Formula & Symmetry & experiment & Theory & ρ$_{calc}$ [g/cm^3] & Signed distance to the hull of all other phases (positive above) [meV per atom] & Cohesive energy (E$_{coh}$) [eV atom⁻¹] \\
\hline
silver scandium selenide (AgScSe$_{2}$) & R3m & AgScSe2 (orthorhombic, AgErSe2 type, P212121): density 5.33 g/cm³ (X-ray density) & r²SCAN & 5.42 & 8 & 4.26 \\